At the r2SCAN level, the (001) surface of CsLaTe4 (space group P4/nbm) shows a surface energy of 0.2 J/m².
At the r²SCAN+rVV10 level, a (150) slab of Bi2Sr3O (space group Cmcm, #63) shows a surface energy of 0.6 J/m².
According to r2SCAN, a (110) slab of Pd2HoSi (space group Pnma, #62) has a surface energy of 1.5 J/m².
According to r2SCAN, a (311) slab of SnAlLaBaO6 (space group F-43m, #216) (remark: may be polar) has a surface energy of 1.7 J/m².
At the r2SCAN level, a (0001) slab of Bi6Au11ReSb12Te6 (space group P3, #143) shows a surface energy of 0.4 J/m².
According to r2SCAN, a (131) slab of Ti3Hf3C2N3 (space group P21/m, #11) has a surface energy of 1.8 J/m².
According to r2SCAN, a (11-2) slab of Mg7Er4Ge6 (space group C2/m, #12) has a surface energy of 1.0 J/m².
At the PBEsol level, a (100) slab of A15 IrMo3 shows a surface energy of 3.2 J/m².